First-principles data

scission by aqueous OH⁻ of the Zr–N bond in a ZrF3-NHZr(OH)3 cluster modeling the oxidized surface of zirconium nitride, 3 further explicit waters, etchant at 1 mol/L, hydrolysis
functional: ωB97M-V/C-PCM//B3LYP-D4
remark: this method missed its lab check; the change with temperature is unreliable; the metal has fewer neighbors than in many solids, so may react far more easily than its film; the metal may hold too few waters; ωB97M-V's barriers on metals are below measured ones; forms with a further bridge, which can be much lower, were left out
log10 of the Eyring rate constant per bond (s⁻¹) at 80 °C and 1 M etchant: 6.3

gaseous Si(OH)3(OEt)⁺, doublet, cation of: ethoxytrihydroxysilane
functional: ωB97X-D3(BJ)
Hirshfeld atomic charge of Si: 0.66 e
q_Hirshfeld per OH ligand: -0.06 e
q_Hirshfeld(OEt): 0.52 e
unpaired spin population on silicon from Hirshfeld analysis: 0.02
minimum Hirshfeld spin population on an OH ligand: 0.00
highest hydroxo-ligand spin population (Hirshfeld): 0.01